Calculated properties

r2SCAN+rVV10 run on isolated slab with 8 metal-atom layers built from bulk ferroelectric Pca21 HfO₂ in the (001) orientation, polar axis: c, supercell: 1×2, negative-to-positive face transfer: 1 O²⁻ per 52 Å² (remark: not checked against measurements) finished: average M–O_2c bond length on the negative polar face = 2.00 Å, average partial charge (Bader) of O with cation coordination number 2 at the negative polar surface = -1.23 e, average M–O_3c bond length on the negative polar face = 2.15 Å, average partial charge (Bader) of O with cation coordination number 3 at the negative polar surface = -1.34 e, average M–O_4c bond length on the negative polar face = 2.19 Å, average partial charge (Bader) of O with cation coordination number 4 at the negative polar surface = -1.36 e
r2SCAN+rVV10 run on M-phase (P21/c) ZrO₂ (1̄11) film with 5 layers of metal ions and vacuum on both sides, biaxially strained by +1.5%, no adsorbates (remark: not checked against measurements) finished: mean d(M–O_2c) at the surface = 1.99 Å, average net atomic charge (Bader) of surface oxygen with 2 cation neighbors = -1.21 e, mean d(M–O_3c) at the surface = 2.18 Å, average net atomic charge (Bader) of surface oxygen with 3 cation neighbors = -1.34 e, mean d(M–O_4c) at the surface = 2.22 Å, average net atomic charge (Bader) of surface oxygen with 4 cation neighbors = -1.36 e
r2SCAN+rVV10 run on Pbcn Hf₀.₅Zr₀.₅O₂ (111) slab in vacuum (4 cation layers), indexed with a = 4.9 Å, b = 5.7 Å, c = 5.2 Å, alternating Hf/Zr layers, no adsorbates (remark: not checked against measurements; it may have no barrier to the lower form; only metastable) finished: mean bond length of oxygen with 2 cation neighbours on the face of lower vacuum level E_vac = 1.99 Å, avg. O Bader charge (bound to 2 cations, lower-E_vac face) = -1.27 e, mean bond length of oxygen with 3 cation neighbours on the face of lower vacuum level E_vac = 2.13 Å, avg. O Bader charge (bound to 3 cations, lower-E_vac face) = -1.35 e